## Sc3Ru2RhAl3 (P-62m)
DFT (r2SCAN) results
mean Bader charge on scandium atoms: 1.56 e
mean Bader charge on ruthenium atoms: -2.75 e
mean Bader charge on rhodium atoms: -3.47 e
mean Bader charge on aluminum atoms: 1.43 e

## Fe4Pd4Pt (I4/mmm, tetragonal)
DFT (r2SCAN) results
Fe 3d electron count per atom (filled states): 6.5
Fe 3d-band center vs. EF (occupied states): -3.57 eV
Pd 4d electron count per atom (filled states): 9.3
Pd 4d-band center vs. EF (occupied states): -3.42 eV
Pt 5d electron count per atom (filled states): 9.1
Pt 5d-band center vs. EF (occupied states): -3.47 eV

## Rb2Cu2US4 (C2/m, monoclinic)
r2SCAN shifted to the HSE06 gap results
refractive index in the long-wavelength limit: 2.32
ε_inf: 5.36
index of refraction n for 589 nm light: 2.52
long-wavelength birefringence: 0.302
optical birefringence at 589 nm: 0.472
direct optical absorption onset E_onset at 1 μm⁻¹: 2.58 eV

## SrCa4Mg2 (Cmmm, orthorhombic)
DFT (r2SCAN) results
Mg–Mg nearest-neighbor distance: 3.07 Å
Ca–Mg nearest-neighbor distance: 3.52 Å
Sr–Mg nearest-neighbor distance: 3.94 Å

## TlICl (I4/mmm)
r2SCAN+rVV10 results
electron effective mass m*: 0.70 mₑ

## Er5Si4 (Pnma, orthorhombic)
DFT (r2SCAN) results
average Bader volume per Er atom: 17.4 Å3
average Bader volume per Si atom: 28.4 Å3

## ZrNb4Mo (C2/m)
DFT (r2SCAN) results
ε2^inter(0.5 eV): 163
ε2^inter(0.75 eV): 79
ε2^inter(1 eV): 43
ε2^inter(1.25 eV): 31
ε2^inter(1.5 eV): 24
ε2^inter(2 eV): 21

## NiCu3Al4 (P4/mmm, tetragonal)
DFT (r2SCAN) results
density of states at the Fermi level: 0.21 per eV per atom

## Ca3Ti2O7 (Cmc21)
DFT (r2SCAN) results
EFG Vzz (Ti): -1.71 ×10²¹ V/m²
EFG asymmetry parameter η at the Ti site: 0.46
Ti quadrupolar coupling constant CQ (absolute value): 10.2 MHz
maximum titanium nuclear quadrupole resonance (NQR) frequency: 2.14 MHz

## Ag2SeF6 (C2/m, monoclinic)
DFT (r2SCAN) results
Ag 4d electron count per atom (filled states): 9.9
occupied Ag 4d band centre relative to the VBM: -1.36 eV
Se 4p electron count per atom (filled states): 1.7
occupied Se 4p band centre relative to the VBM: -7.42 eV
F 2p electron count per atom (filled states): 5.5
occupied F 2p band centre relative to the VBM: -4.49 eV

## Gd2FeCo2 (Immm, orthorhombic)
DFT (r2SCAN) results
μ0M: 1.38 T
spin polarization at the Fermi level: 48 %

## Sc2ZrC2 (R-3m)
DFT (r2SCAN) results
Sc–C nearest-neighbor distance: 2.24 Å
Zr–C nearest-neighbor distance: 2.38 Å